First-principles data

Within revPBE, SbGaP₂ [P-4m2] is found to have an atomic volume of 26.7 A^3/atom.